{"formula": "AlN", "sg": "P63mc", "case": "ordered alloy with Ca on 1 of 8 Al sites, wurtzite structure, neutral Al7CaN8 cell of symmetry Cm, in shear on (10-10) along [-12-10], other stresses relaxed", "xc": "RPBE", "remark": "the structure may change to another form before the highest stress; the cell distorts with no load, and only one orientation of that was followed", "true shear stress (at 16.2% shear strain) [GPa]": 10.1, "true shear stress (at 16.6% shear strain) [GPa]": 10.2, "true shear stress (at 17.5% shear strain) [GPa]": 10.5, "true shear stress (at 21% shear strain) [GPa]": 11.3, "true shear stress (at 24.5% shear strain) [GPa]": 11.0}
{"formula": "Si", "sg": "#227", "case": "ordered alloy with Ge on 1 of 2 Si sites, F-43m SiGe cell, zero net charge, (111)[11-2] shear deformation with all other strains free to relax", "xc": "r2SCAN", "true shear stress (at 1.4% shear strain) [GPa]": 0.76, "true shear stress (at 3.5% shear strain) [GPa]": 1.85, "true shear stress (at 7% shear strain) [GPa]": 3.49, "true shear stress (at 10.5% shear strain) [GPa]": 4.89, "true shear stress (at 14% shear strain) [GPa]": 5.95, "true shear stress (at 17.5% shear strain) [GPa]": 6.75}